compound; space group; system; theory; result
Y₆NS₅; C2/m, no. 12; -; DFT (r2SCAN); "unscreened plasma energy of free electrons 4.25 eV; least unscreened plasma energy over polarisations 3.64 eV; lowest plasmon 2.71 eV; width of clear window above plasmon 0.00 eV; plasmonic quality −ε1/ε2 at 633 nm 1.8; sunlight absorbed by an opaque piece 35 %"
BaAu; Pm-3m; 197Au Mössbauer spectrum; DFT (r2SCAN); quadrupole splitting (Au) 0.00 mm/s
KGe₂Cl₅; I4/mcm, no. 140; -; r2SCAN+rVV10; "field gradient Vzz (K) 0.092 ×10²¹ V/m²; field gradient's asymmetry (K) 0.00; quadrupole coupling size (K) 0.134 MHz; highest NQR line (K) 0.067 MHz; field gradient Vzz (Ge) 14.5 ×10²¹ V/m²; field gradient's asymmetry (Ge) 0.53"
InKSe; Cmcm, no. 63; -; hybrid DFT (HSE06); calculated band gap 0.6 eV